Calculated properties

According to r2SCAN + SOC, ZrMnSn in P63/mmc has a Zr orbital magnetic moment (spin quantization axis along c) of -0.014 μ_B, a Mn orbital magnetic moment (spin quantization axis along c) of 0.027 μ_B, a Sn orbital magnetic moment (spin quantization axis along c) of 0.001 μ_B, a m_orb(Zr) for M ∥ a of -0.014 μ_B, a m_orb(Mn) for M ∥ a of 0.014 μ_B and a m_orb(Sn) for M ∥ a of 0.002 μ_B.
According to r2SCAN+rVV10, AuBiSrSe3 in P21/m, #11 has a main component V_zz of the EFG tensor at Au of 31.7 ×10²¹ V/m², a (V_xx − V_yy)/V_zz at the Au site of 0.34, an Au quadrupolar coupling constant C_Q (absolute value) of 419 MHz and a highest Au NQR frequency of 214 MHz.
According to r2SCAN+rVV10, PbSe3 in Pnma, #62 has a main component V_zz of the EFG tensor at Pb of 5.40 ×10²¹ V/m².
At the r2SCAN level, Pt2MnHf in P4/mmm, #123 shows a Mn quadrupolar coupling constant C_Q (absolute value) of 0.373 MHz, a highest Mn NQR frequency of 0.112 MHz, a main component V_zz of the EFG tensor at Pt of -9.15 ×10²¹ V/m² and a (V_xx − V_yy)/V_zz at the Pt site of 0.47.
At the r2SCAN+U shifted to the HSE06 gap level, Fe2PaWO8 in I-4m2 shows a birefringence (λ = 589 nm) of 0.165.
According to r2SCAN + SOC, GaGdO3 in R-3c, #167 has a Gd orbital magnetic moment (spin quantization axis along c) of 0.014 μ_B and a m_orb(Gd) for M ∥ a of 0.014 μ_B.
According to HSE06 + SOC, electrons in BaSi4O9 in P-6c2 has a Seebeck coefficient at 300 K and a carrier concentration of 1e+21 cm⁻³ of -26 μV K⁻¹.
According to r2SCAN+rVV10, Bi4Hg2YbEu in I4mm, #107 has a main component V_zz of the EFG tensor at Hg of -7.55 ×10²¹ V/m² and a (V_xx − V_yy)/V_zz at the Hg site of 0.07.
According to r2SCAN, Os2NiBa4O12 in R-3m, #166 has a Curie temp. of 175 K, a spin wave stiffness D of 253 meV Å² and a micromagnetic exchange constant of 1.6 pJ/m.
According to r2SCAN, the 197Au Mössbauer effect in SnAu in Pnma, #62 has a quadrupolar splitting for Au of 1.03 mm/s, a main component V_zz of the EFG tensor at Au of 9.51 ×10²¹ V/m² and a (V_xx − V_yy)/V_zz at the Au site of 0.37.
At the r2SCAN + SOC level, C8H7CuO2S in Pc, #7 shows a thermopower S (undoped, T = 600 K) of 340 μV K⁻¹ and a thermopower S (undoped, T = 900 K) of 390 μV K⁻¹.
According to r2SCAN, Zr2CrPt in P4/mmm has a main component V_zz of the EFG tensor at Pt of -23.1 ×10²¹ V/m² and a (V_xx − V_yy)/V_zz at the Pt site of 0.00.
At the r2SCAN + SOC level, PtPd3Mn2 in Cmmm, #65 shows a Mn orbital moment for magnetization along the b axis of 0.019 μ_B and a Mn orbital magnetic moment (spin quantization axis along c) of 0.027 μ_B.
According to r2SCAN + SOC, Pt8NiCo2 in C2/m, #12 has a Co orbital moment for magnetization along [0.29 0 1] of 0.066 μ_B, a Ni orbital moment for magnetization along [0.29 0 1] of 0.018 μ_B, a Co orbital moment for magnetization along [−0.90 0 1] of 0.057 μ_B and a Ni orbital moment for magnetization along [−0.90 0 1] of 0.032 μ_B.
At the r2SCAN + SOC level, electrons in La3AgSiS7 in P63 shows a Seebeck coefficient at 300 K and a carrier concentration of 1e+21 cm⁻³ of -17 μV K⁻¹.
According to r2SCAN, SmAu2Si2 in I4/mmm has a main component V_zz of the EFG tensor at Au of -11.9 ×10²¹ V/m², a (V_xx − V_yy)/V_zz at the Au site of 0.00, an Au quadrupolar coupling constant C_Q (absolute value) of 158 MHz, a highest Au NQR frequency of 79.0 MHz and a main component V_zz of the EFG tensor at Si of 0.28 ×10²¹ V/m².